{"formula": "Mo Σ5 (001) twist GB (bcc) with Al", "case": "1 solute atom per 0.99 nm²", "xc": "r²SCAN", "remark": "not checked against measurements", "energy change on moving the solute from a substitutional site in bulk Mo to its most stable site on either fracture surface [eV]": -1.10}